WC gives ordered Ta₀.₅Nb₀.₅Zn₂Tl (P4/mmm) (-0.5% equibiaxial strain in (110)) an electronic density of states near the Fermi level (within about 0.4 eV) of 0.315 states/eV per atom.
PBEsol predicts that Au₃Co₂Cu₅Fe₂ (Cm) (-1% equibiaxial strain in (001)) has an electronic density of states near the Fermi level (within about 0.4 eV) of 0.644 states/eV per atom, a spin polarisation in the vicinity of the Fermi level of -52.23 %, a highest spin magnetic moment among all atomic sites of 2.766 μB, an E_strain of 1.472 meV/atom and a half-trace of the in-plane stress tensor (compression negative) of -1.964 GPa.
BEEF-vdW predicts that BSn₃Zr₅ (P6₃/mcm) ([11̄00] axis strained uniaxially by +1%) has an electronic density of states near the Fermi level (within about 0.4 eV) of 0.609 states/eV per atom.
MN15-L gives ordered MoIn₀.₅Ga₀.₅O₄ (Imm2) an electronic density of states near the Fermi level (within about 0.4 eV) of 0.196 states/eV per atom, a spin polarisation in the vicinity of the Fermi level of 99.40 % and a highest spin magnetic moment among all atomic sites of 1.436 μB.
PBEsol gives CoIrZr₂ (R3̄m) (strained +2.25% in shear between [110] and [001]) an electronic density of states near the Fermi level (within about 0.4 eV) of 0.758 states/eV per atom, a highest spin magnetic moment among all atomic sites of 1.125 μB, an E_strain of 1.550 meV/atom and a shear stress σs of 1.289 GPa.
PBEsol gives Al₃Mn₂Pd (P4/mmm) (ferromagnetic order) an electronic density of states near the Fermi level (within about 0.4 eV) of 0.507 states/eV per atom, a spin polarisation in the vicinity of the Fermi level of -42.13 % and a highest spin magnetic moment among all atomic sites of 2.101 μB.
optPBE-vdW gives Co₂V₃ (C2/c) an electronic density of states near the Fermi level (within about 0.4 eV) of 1.329 states/eV per atom.
r2SCAN predicts that Mn₂Pd₉Zr (P4/mmm) ([100] axis strained uniaxially by +2.4%) has an electronic density of states near the Fermi level (within about 0.4 eV) of 0.628 states/eV per atom, a spin polarisation in the vicinity of the Fermi level of -8.75 % and a highest spin magnetic moment among all atomic sites of 4.201 μB.
HSE06 gives R-phase NiTi (P3̄) ([0001] axis strained uniaxially by +1%) (remark: doubtful: the cell may not be fully relaxed) an electronic density of states near the Fermi level (within about 0.4 eV) of 0.683 states/eV per atom, an E_strain of 0.583 meV/atom and a tension-positive uniaxial stress of 0.977 GPa.
HSE06 predicts that B₄CrTi (P6/mmm) (at the lattice parameters of MnCrB₄) has an electronic density of states near the Fermi level (within about 0.4 eV) of 0.256 states/eV per atom.
r2SCAN-L gives AgAuSn₄ (Imma) an electronic density of states near the Fermi level (within about 0.4 eV) of 0.434 states/eV per atom.
r2SCAN gives Ru₆Ti₅ (Immm) (-2% equibiaxial strain in (100)) an electronic density of states near the Fermi level (within about 0.4 eV) of 0.649 states/eV per atom, an E_strain of 13.52 meV/atom and a half-trace of the in-plane stress tensor (compression negative) of -6.969 GPa.
r2SCAN+SOC predicts that CGe₁₀Si (Cm) (at 1 gigapascals) has an electronic density of states near the Fermi level (within about 0.4 eV) of 0.079 states/eV per atom.
HSE06 predicts that AsBiP₄Y₆ (C2/m) ([001] axis strained uniaxially by -0.8%) has an electronic density of states near the Fermi level (within about 0.4 eV) of 0.081 states/eV per atom.
GFN1-xTB (tight binding) predicts that ordered Sn₀.₅Si₃Ge₂.₅C (R3m) (at 3 gigapascals) has an electronic density of states near the Fermi level (within about 0.4 eV) of 0.113 states/eV per atom.
PBEsol gives Ti4CoNiAl5 (Pm) an electronic density of states near the Fermi level (within about 0.4 eV) of 0.615 states/eV per atom.
LDA+SOC predicts that PuPd2Si2 (I4/mmm) (+1.6% biaxial strain in the (110) plane) has an electronic density of states near the Fermi level (within about 0.4 eV) of 1.348 states/eV per atom, a highest spin magnetic moment among all atomic sites of 4.455 μB and a largest magnitude of the atomic orbital moment μL of 2.795 μB.
optPBE-vdW gives BGaZr₄ (P4/mcc) an electronic density of states near the Fermi level (within about 0.4 eV) of 1.110 states/eV per atom.
PBEsol gives In₇La₄Li₂MgPt₂ (P1) ((001) plane strained biaxially by -1.5%, remaining dimensions unchanged) an electronic density of states near the Fermi level (within about 0.4 eV) of 0.613 states/eV per atom, an E_strain of 5.200 meV/atom and a half-trace of the in-plane stress tensor (compression negative) of -2.499 GPa.
LDA predicts that ordered ZrS₀.₅Se₁.₂₅Te₀.₂₅ (P3m1) has an electronic density of states near the Fermi level (within about 0.4 eV) of 0.234 states/eV per atom.
PBEsol predicts that AuGeSm (Cmc2₁) (-1% equibiaxial strain in (0001)) has an electronic density of states near the Fermi level (within about 0.4 eV) of 2.582 states/eV per atom, a highest spin magnetic moment among all atomic sites of 5.532 μB, an E_strain of 2.154 meV/atom and a half-trace of the in-plane stress tensor (compression negative) of -1.502 GPa.
mBEEF gives Ag₃SiTe₄ (Pmn2₁) an electronic density of states near the Fermi level (within about 0.4 eV) of 0.533 states/eV per atom.
PBEsol gives Al₈CuGd₂Ge₄Pt (C2/m) an electronic density of states near the Fermi level (within about 0.4 eV) of 0.440 states/eV per atom, a spin polarisation in the vicinity of the Fermi level of -50.81 % and a highest spin magnetic moment among all atomic sites of 6.962 μB.
TM predicts that Ge₂Ni₃Ti (P6₃/mmc) ([0001] axis strained uniaxially by -0.8%) has an electronic density of states near the Fermi level (within about 0.4 eV) of 0.703 states/eV per atom.